First-principles data

InSbO3 (space group R3m, no. 160), Ge_Sb center, 1/7 substitution; hybrid DFT (HSE06); substitution energy 1.1 eV
NiCu3 (space group P4/mmm), (110) surface, 3.5 Å film; DFT-LDA; magnetic moment 0.1 μB per atom
CsFeI4 (space group P2_1/c, no. 14); DFT (PBEsol) (remark: not the ground state); largest spin moment on one atom 3.548 μB
SnSbTe3 (space group P2_1/m, no. 11), 2D form, 1L; r2SCAN+rVV10; density of states within about 0.2 eV of the Fermi level 0.435 states/eV per atom
La2Sc (space group R32); DFT (r2SCAN); density of states within about 0.2 eV of the Fermi level 1.481 states/eV per atom
Fe4CoGa (space group Cm, no. 8); DFT (r2SCAN); formation energy -0.1 eV per atom
IrPtTe6 (space group R-3, no. 148); PET-OMat-S (machine-learned potential); formation energy -0.2 eV per atom
AuInSn (space group P63mc); TM; density of states within about 0.4 eV of the Fermi level 0.414 states/eV per atom
Fe4Co3PtNi2 (space group P4mm, no. 99), (110) slab, 8.0 Å slab; DFT (r2SCAN); surface energy 2.3 J/m²
SrNiAl2 (space group R-3m, no. 166); OFR2; computed band gap 0.0 eV
vacancy-ordered double perovskite Rb2HfCl6, (111) slab, 5.8 Å slab; r2SCAN+rVV10; ionization energy 7.3 eV
Ni3Cu (space group C2/m, no. 12), (010) slab, 3.7 Å slab; HISS (remark: doubtful: the run may have ended in a false, metastable or unconverged electronic or spin state); density of states within about 0.2 eV of the Fermi level 0.164 states/eV per atom; spin polarisation near the Fermi level 1.87 %; largest spin moment on one atom 1.021 μB
AgInSn2 (space group P4/mmm, no. 123), (110) slab, 11.7 Å slab; DFT (r2SCAN); surface energy 0.4 J/m²
Ir4InSe8 (space group F-43m); DFT (PBEsol); lowest optical phonon at the zone centre (negative if imaginary) 78.57 cm⁻¹
MgLaAu4Zn2 (space group R-3m, no. 166), Li_Mg center, 1/4 substitution; DFT (r2SCAN); density of states within about 0.4 eV of the Fermi level 0.398 states/eV per atom
AlSCl (space group P3m1, no. 156); DFT-LDA; computed smallest direct gap 3.745 eV
CrFe2AlC (space group P4/mmm, no. 123), Mn_Fe center, 1/12 substitution; HSE12; density of states within about 0.4 eV of the Fermi level 0.224 states/eV per atom; spin polarisation near the Fermi level -12.55 %; net spin moment of the cell 44.66 μB; largest spin moment on one atom 3.349 μB
SnZr2MoS8 (space group C2/m, no. 12); v2-sregTM; density of states within about 0.4 eV of the Fermi level 0.392 states/eV per atom
ScTiAg4 (space group P4/mmm, no. 123); SevenNet-l3i5 (machine-learned potential); formation energy -0.1 eV per atom
MgCdZn2S4 (space group I-42m); hybrid DFT (HSE06); hole mass (harmonic mean over directions) 0.476 m_e
CaMgAuIn (space group C2/m), (110) surface, 4.1 Å film; DFT (PBEsol); work function 3.1 eV
beta-FeSi2; r2SCANh; computed widest gap near the Fermi level 1.530 eV; computed gap between filled and empty levels 1.530 eV; vs lab value: band gap = 0.88 eV (thermal gap extrapolated to 0 K, intrinsic resistivity)
ZrMo2N3 (space group P6_3/mcm, no. 193), V_N× center, 36-atom simulation cell, with respect to the elemental phases; WC (remark: doubtful: it includes the strain energy of another functional's geometry); formation energy 3.4 eV
KSe (space group P-62m, no. 189), Ca_K center (site 1 of 2), 1/18 substitution; WC (remark: doubtful: it includes the strain energy of another functional's geometry); substitution energy -1.8 eV